DFT results

tetragonal ordered Mg0.25Cd0.75Te (space group I-42m), (110)-plane biaxial strain: +0.75%
functional: PET-OMat-S (machine-learned potential)
cell volume per atom: 36.2 Å³/atom

Fe5Co6Ga (space group Cmmm), +0.75% shear strain between [001] and [010]
functional: PBEsol
N(E) within ~0.4 eV of EF: 0.768 states/eV per atom
spin polarization near the Fermi level: -57.53 %
maximum local spin moment: 2.778 μ_B
strain energy Es: 0.296 meV per atom
shear stress: 1.135 GPa

rhombohedral As1 I1 Sr2 (space group R-3m)
functional: TASK
theoretical band gap: 2.70 eV

tetragonal ordered Ta0.75Nb0.25Ru (space group I4/mmm), uniaxial strain ε = +0.8% along [110]
functional: revTPSS
N(E) within ~0.2 eV of EF: 0.833 states/eV per atom